Simulation summary

BiCa6O8 (space group Fm-3m) by DFT (r2SCAN) → energy of formation -2.78 eV/atom
Ce3GeTe2 (space group C2/m), (10-1) surface by DFT (r2SCAN) → work function 3.01 eV
olivine-type Lu2S4Zn by DFT (r2SCAN) → calculated band gap 2.70 eV; vs lab value: band gap 3.7 eV (olivine type)
chalcopyrite CuAlSe2 (space group I-42d), temperature: 300, carriers: holes, doping: 19 by DFT (r2SCAN) → ratio of the best axis's peak power factor with holes at 300 K by AMSET to the worst axis's at that doping 1.1, peak figure of merit with holes at 300 K for an assumed lattice 0.26, holes' deformation potential 0.9 eV, electronic permittivity, as AMSET was given it 7.0, static permittivity, as AMSET was given it 8.9